Calculated properties

1T-SiTe$_{2}$, -1% axial strain in the [11$\bar{2}$0] direction by r2SCAN -> N(E) within ~0.2 eV of E$_{F}$ 0.393 states/eV per atom, average v$_{F}$ 5.201 10⁵ m/s
Ga$_{3}$AlN$_{2}$As$_{2}$ (space group R3m, no. 160) by HSE06 -> calculated E$_{g}$ 0.00 eV
HgZnTe2 (space group I-42d), at 4.5 GPa by GAM (remark: without LO-TO splitting) -> maximum zone-center phonon frequency (no LO-TO splitting) 183 cm^-1
TiMoN$_{2}$ (space group P312, no. 149) by HSE06 -> heat of formation -1.02 eV per atom
LuScHf$_{2}$Ge$_{8}$ (space group Cm, no. 8) by HSE12s -> V/N 18.5 A^3/atom
Cd$_{3}$SSe$_{2}$ (space group Cmc2$_{1}$, no. 36), at the lattice parameters of Hg$_{3}$SSe$_{2}$ by HSE06 -> calculated smallest direct gap 1.780 eV
GdCuMnGe$_{2}$ (space group I$\bar{4}$m2, no. 119), -1.2% biaxial strain parallel to (100) by PBEsol+U -> net magnetization 2.04 μB/atom
WTi$_{5}$ (space group R32, no. 155) by EAM (force field) -> G$_{VRH}$ 41.60 GPa, Hill-averaged Young's modulus 112.1 GPa, C$_{11}$ 172.6 GPa, C$_{12}$ 104.7 GPa, C$_{13}$ 79.83 GPa, C$_{33}$ 226.5 GPa
CoNi$_{2}$Si$_{6}$ (space group P$\bar{3}$m1, no. 164) by r2SCAN -> N(E) within ~0.2 eV of E$_{F}$ 0.141 states/eV per atom
Rb$_{6}$Te$_{2}$SeS (space group P3, no. 143) by PET-MAD-S 1.6 (machine-learned potential) -> C$_{44}$ 10.24 GPa, ν$_{VRH}$ 0.258, longitudinal wave velocity of the polycrystalline aggregate 2.772 km/s, transverse sound velocity v$_{t}$ of the polycrystalline aggregate 1.584 km/s, Θ$_{D}$ (elastic) 151.7 K
ScNi$_{2}$Al (space group P4/mmm, no. 123) by mBEEF -> V/N 13.6 A^3/atom
CuF$_{3}$ (space group R$\bar{3}$c, no. 167) by PBEsol -> lowest ω$_{opt}$(Γ) (< 0 if imaginary) 89.09 cm^-1
ScPd$_{5}$Si (space group P4/mmm, no. 123) by PET-MAD-S 1.6 (machine-learned potential) -> C$_{44}$ 54.79 GPa, ν$_{VRH}$ 0.321, longitudinal wave velocity of the polycrystalline aggregate 4.750 km/s, transverse sound velocity v$_{t}$ of the polycrystalline aggregate 2.438 km/s, Θ$_{D}$ (elastic) 325.9 K
RuAl$_{2}$ (space group I4/mmm, no. 139), +2.25% axial strain in the [001] direction by r2SCAN -> lowest ω$_{opt}$(Γ) (< 0 if imaginary) 248.0 cm^-1
Ta2NbSb (space group Ama2) by r2SCAN -> volumetric mass density 13.06 g/cc, mean distance to the closest neighbouring atom 2.711 angstrom, a-axis length 5.283 angstrom, cell parameter along the b axis 7.450 angstrom, lattice parameter c 7.451 angstrom, mean Ta-site bond distance (CN = 14) 3.063 angstrom
Mo$_{2}$IrAl$_{9}$ (space group P312, no. 149) by PET-MAD-S 1.6 (machine-learned potential) -> C$_{44}$ 96.03 GPa, ν$_{VRH}$ 0.237, longitudinal wave velocity of the polycrystalline aggregate 6.386 km/s, transverse sound velocity v$_{t}$ of the polycrystalline aggregate 3.751 km/s, Θ$_{D}$ (elastic) 502.7 K
AlTe (space group Fm-3m) by r2SCAN -> N(E) within ~0.4 eV of E$_{F}$ 0.365 states/eV per atom
VCr (space group Pm-3m) by WC -> calculated E$_{g}$ 0.00 eV
NaAg$_{3}$TiSe$_{4}$ (space group P$\bar{4}$3m, no. 215) by PET-OMAD-S (machine-learned potential) -> K$_{0}$ 35 GPa
ZnAg (space group P$\bar{3}$m1, no. 164) by LDA -> N(E) within ~0.2 eV of E$_{F}$ 0.283 states/eV per atom, average v$_{F}$ 10.09 10⁵ m/s
TiSTe (space group P6$_{3}$mc, no. 186) by PET-OMAD-S (machine-learned potential) (remark: doubtful: it includes the strain energy of another functional's geometry) -> heat of formation -1.04 eV per atom
NaGaSTe (space group Cc), on the lattice of AgGaSTe by MACE-MPA-0+D3(BJ) (machine-learned potential) (remark: without LO-TO splitting) -> maximum zone-center phonon frequency (no LO-TO splitting) 349 cm^-1
Ta$_{3}$Sn (space group Pm$\bar{3}$n, no. 223), -1.5% axial strain in the [111] direction by LDA (remark: doubtful: the k-mesh, or the interpolation on it, may be too coarse) -> total energy per atom referenced to zero strain -2.518 meV atom⁻¹, σ (uniaxial, tension positive) 0.772 GPa
Sc$_{3}$GaO$_{6}$ (space group P$\bar{3}$m1, no. 164), at the lattice parameters of Sc$_{3}$InO$_{6}$ by mTASK -> calculated smallest direct gap 3.643 eV